Computed values

According to r²SCAN+D4, a neutral Zn vacancy (site 1 of 5) in Mg2CdZn5O8 [P3m1] (64-atom cell) has a net spin moment of the cell of 1.994 μB and a largest spin moment on one atom of 0.480 μB.

According to r²SCAN, Na_In in zinc-blende indium monoarsenide [F-43m, No. 216] (1 in every 16 substituted) (remark: doubtful: the moment doesn't fit the electron count, so bands are partly filled on this k-mesh) has a net spin moment of the cell of 0.889 μB and a largest spin moment on one atom of 0.097 μB.

At the GGA-PBEsol level, Ag substituting for Hg in Cd5HgS4Se2 [P3m1] (1 in 4) (remark: doubtful: the moment doesn't fit the electron count, so bands are partly filled on this k-mesh) shows a net spin moment of the cell of 0.550 μB and a largest spin moment on one atom of 0.065 μB.

At the r²SCAN+D3(BJ) level, Ti_Ba (9-fold site) in orthorhombic barium silicide (1 in every 8 substituted) shows a net spin moment of the cell of 2 μB and a largest spin moment on one atom of 1.609 μB.

At the r²SCAN level, Mg8O2AsS5 [Cm, No. 8] (two widely spaced dopants) shows a net spin moment of the cell of 2 μB, a largest spin moment on one atom of 0.465 μB and an interaction energy of the pair (negative for attraction) of 0.069 eV.

According to GGA-PBEsol, Hg_Al in LiAlSi2O6 [C222, No. 21] (1 in every 4 substituted) has a net spin moment of the cell of 0.999 μB and a largest spin moment on one atom of 0.184 μB.

According to r²SCAN+D3(BJ), Au_Cd in Na2CdGe2S6 [Cc, No. 9] (1 in every 4 substituted) has a net spin moment of the cell of 1 μB and a largest spin moment on one atom of 0.265 μB.

At the r²SCAN+rVV10 level, W_Si in CdI2-type silicon(IV) sulfide [P-3m1, No. 164] (1 in every 24 substituted) shows a net spin moment of the cell of 2 μB and a largest spin moment on one atom of 1.111 μB.